Compound	Symmetry	System	Method	Remark	Result
SbS2	No. 12	ultrathin sheet, layer number N = 1	HISS	-	ionization energy 6.14 eV
Y6ZnGeN8	No. 111	V_N^{×} (next to 3 Y and 1 Zn), calculated in a cell of 32 atoms	HSE06 hybrid DFT	doubtful	cell spin magnetic moment 0.250 Bohr magnetons; highest spin moment of any atom 0.015 Bohr magnetons